Simulation summary

LDA run on C, sheet finished: E_vac − EF = 4.65 eV
PBE run on Mg2CdZnS4 (I-42m), -2.4% biaxial strain in the (001) plane finished: lowest zone-center optical phonon frequency (negative if imaginary) = 75.02 cm-1, mean high-frequency relative permittivity = 4.922, polarization-averaged long-wavelength refractive index = 2.219, extraordinary minus ordinary refractive index = -0.012
PET-MAD-S 1.6 (machine-learned potential) run on NaSnFBr2 (P4/mmm) finished: Voigt–Reuss–Hill shear modulus = 8.84 GPa, Hill Young's modulus EH = 23.97 GPa, C11 = 59.79 GPa, C12 = 12.50 GPa, C13 = 3.47 GPa, C33 = 92.54 GPa
PBE run on ordered Hf₀.₅Zr₀.₅N (P6̄m2, hexagonal) (remark: doubtful: it includes the strain energy of another functional's geometry) finished: formation enthalpy = -1.67 eV per atom
PET-OMat-S (machine-learned potential) run on Ca3Mn2O8 (R-3m) finished: lowest zone-center optical phonon frequency (negative if imaginary) = -116.0 cm-1
PBE run on Ag₂ZnSiH₈ (P3m1, trigonal), in the Ag₂ZnGeH₈ lattice finished: DOS near EF (about ±0.4 eV) = 0.134 states/eV per atom
LDA run on lithium hafnium oxide Li₈HfO₆ (R3̄, rhombohedral), +2% axial strain in the [0001] direction finished: calculated smallest direct gap = 5.350 eV
PBEsol0 run on rock salt lead selenide finished: calculated smallest direct gap = 1.048 eV [experimental value: smallest direct gap = 0.29 eV (rocksalt, 300 K)]
rev-vdW-DF2 run on GePb3C4 (Pmm2) finished: volume = 17.1 Å³ per atom
PBE run on AgInSTe (Cc), P1 order with 67% unlike pairs finished: volume = 29.7 Å³ per atom
SCAN run on intermetallic V₃Mn₃Sn₂ (P6̄m2, hexagonal), ε_biax = +1.6% in the (0001) plane, all other strains zero (remark: doubtful) finished: total magnetic moment per atom = 0.68 μB per atom
PBEsol run on orthorhombic BaCl2 (Pnma), -0.75% biaxial strain in the (100) plane finished: elastic strain energy = 0.640 meV/atom, mean in-plane normal stress in the tension-positive convention = -0.445 GPa
rev-vdW-DF2 run on Sn₄Si₄C₅Ge₃ (P3m1, trigonal), +2.4% (0001) biaxial strain finished: (0001) out-of-plane strain = -0.403 %
PBEsol run on ordered In₀.₅Al₀.₂₅Ga₀.₂₅As (Pm, monoclinic), +0.5% axial strain in the [100] direction finished: a = 7.201 Å, unit-cell edge length b = 4.135 Å, c lattice constant = 20.43 Å, calculated density = 5.127 g/cm³, average distance from each atom to its closest neighbor = 2.498 Å, distance from aluminum to the closest atom in its first coordination shell = 2.451 Å
r2SCAN run on ordered NbAs₀.₅P₀.₅ (Pc, monoclinic), -1.5% axial strain in the [100] direction finished: volume = 16.6 Å³ per atom
r2SCAN run on CuBiO2 (Immm), -2.25% biaxial strain in the (010) plane, other dimensions held finished: calculated smallest direct gap = 0.888 eV
r²SCAN+D3(BJ) run on zirconium triselenide (P2₁/m, monoclinic), +2% axial strain in the [010] direction finished: calculated smallest direct gap = 1.057 eV
PBE run on ordered In₀.₅Al₀.₅N (P3m1, trigonal) (remark: doubtful) finished: static dielectric constant ε0 = 11.3
GW (G₀W₀@PBE) run on ordered Mg₀.₅Zn₀.₅O (P3m1, trigonal), ε_biax = +3% in the (0001) plane, all other strains zero finished: calculated band-gap energy = 3.16 eV [experimental value: Mg0.5Zn0.5O (alloy): band gap = 4.5 eV (film, metastable solid solution)]
non-SCC DFTB+LJ (tight binding) run on h-boron nitride, +2.4% axial strain along [112̄0] at fixed cross-section (remark: doubtful) finished: hole effective mass mh* harmonically averaged over directions = 0.999 m0
WC run on arsenic tritelluride, 2D form, +2.4% in-plane biaxial strain finished: electron band mass = 0.10 m0
PBE run on ordered In₀.₅Ga₀.₅YN₂ (P4̄2m, tetragonal), +0.75% (100) biaxial strain finished: volume = 16.1 Å³ per atom
PBE run on In2GaP3 (C2221) finished: volume = 24.4 Å³ per atom
LDA run on titanium tungsten oxide TiWO₅ (Amm2, orthorhombic), +1.6% axial strain along [010] at fixed cross-section finished: average distance from each atom to its closest neighbor = 1.882 Å, distance from tungsten to the closest atom in its first coordination shell = 1.819 Å, maximum first-shell bond length around tungsten = 1.982 Å